formula, symmetry, method, atomic volume [Å³ per atom]
monoclinic BeZnS2, Cm, r2SCAN, 17.0